underdense amorphous InGaZnO4 of density 5.24 g/cm³, O atom (bonded to 1 In and 2 Zn; 3.61 Å from the defect) at an O vacancy (charge +2; the missing O was bonded to 1 Ga and 3 Zn; nearest metals Zn at 1.8 Å, Ga at 2.0 Å, Zn at 2.8 Å, Zn at 2.8 Å and In at 3.5 Å) | DFT (r2SCAN) (remark: not checked against measurements; a learned potential made the glass; includes a lasting rearrangement of the glass; without the cell's charged background, about 0.2 eV higher per unit of positive charge; with the core hole its sign may differ) | ΔE_B(O 1s, initial state) with respect to the pristine-film O average -0.72 eV | O 1s BE shift (initial state only, same atom, defective minus pristine) 0.03 eV